## orthorhombic LaCaON (Pmma, No. 51)
r2SCAN+SOC results
valence spin splitting: 0.00 meV
valence spin splitting coefficient α: 0.00 eV Å
conduction spin splitting: 0.00 meV
conduction spin splitting coefficient α: 0.00 eV Å

## rhombohedral Ni₇Ca₃B₂ (R-3m, No. 166)
r²SCAN results
states at the Fermi level: 0.21 per eV per atom

## rhombohedral ordered KBr₀.₅Cl₀.₅ (R-3m, No. 166)
r2SCAN+rVV10 results
hole mass (in the ab plane): 2.9 m_e
hole mass (along c): 19 m_e

## VMnRuRh (F-43m)
r²SCAN results
states at the Fermi level: 0.25 per eV per atom

## hexagonal IrMg₃Ca₂ (P6₃/mmc, No. 194)
r²SCAN results
elastic constant (C11): 68.4 GPa
elastic constant (C12): 36.6 GPa
elastic constant (C13): 37.7 GPa
elastic constant (C33): 98.8 GPa
elastic constant (C44): 24.6 GPa

## monoclinic CsSbSe₂ (P2₁/c, No. 14)
r2SCAN+rVV10 shifted to the HSE06 gap results
refractive index at long wavelengths: 2.61
electronic permittivity: 6.81
refractive index at 589 nm: 3.06
birefringence at long wavelengths: 0.475
birefringence at 589 nm: 0.824
onset of direct absorption at 1 per μm: 2.23 eV

## monoclinic HfPu₂Rb₃Te₆ (C2/m, No. 12)
r2SCAN+rVV10 results
mean Bader basin volume (Rb): 29.8 Å³
mean Bader basin volume (Pu): 24.3 Å³
mean Bader basin volume (Hf): 15.8 Å³
mean Bader basin volume (Te): 48.0 Å³

## orthorhombic PdCuAsS₂ (Cmc2₁, No. 36)
r²SCAN results
volume: 17.6 Å³/atom

## monoclinic AgGe₂O₆As (C2/c, No. 15)
r²SCAN results
volume: 13.4 Å³/atom

## trigonal MoNpNiO₆ (P-31c, No. 163)
r2SCAN+U results
mean Bader basin volume (Ni): 8.6 Å³
mean Bader basin volume (Np): 13.9 Å³
mean Bader basin volume (Mo): 10.4 Å³
mean Bader basin volume (O): 12.0 Å³

## rhombohedral IrCs₄O₆ (R-3c, No. 167)
r²SCAN results
calculated whole band gap of the insulating spin: 0.98 eV

## monoclinic Ag₅Hf (C2/m, No. 12)
r²SCAN results
volume: 17.9 Å³/atom

## triclinic Cr₂Mo₄V₅ (P-1, No. 2)
r²SCAN results
mean Bader basin volume (V): 12.0 Å³
mean Bader basin volume (Mo): 16.8 Å³
mean Bader basin volume (Cr): 13.3 Å³

## rhombohedral InGdPo₂ (R-3m, No. 166)
r2SCAN+rVV10 results
distance to the next valence band of its spin: 1.24 eV

## orthorhombic Zn₃Cu₂La₃ (Cmcm, No. 63)
r²SCAN results
bulk modulus: 52 GPa

## orthorhombic Ba₃SiAs₄ (Pnma, No. 62)
r2SCAN+rVV10 results
electron mass (along b): 1.3 m_e
electron mass (along c): 1.4 m_e
electron mass (along a): 1.6 m_e